## Ni3Ag2Cu2 [C2/m]
GGA-PBEsol results
average distance from the Ni site to its 12 nearest neighbors: 2.597 Å

## Au3Ni4In2 [C2/m]
GGA-PBEsol results
average distance from the Ni site to its 12 nearest neighbors: 2.752 Å

## FeCo3Ni [P2_1/m]
r²SCAN results
average distance from the Ni site to its 12 nearest neighbors: 2.489 Å

## Co3Ni2Si5 [C2/m]
r²SCAN results
average distance from the Ni site to its 12 nearest neighbors: 2.515 Å

## MnNi6 [C2/m]
GGA-PBEsol results
average distance from the Ni site to its 12 nearest neighbors: 2.463 Å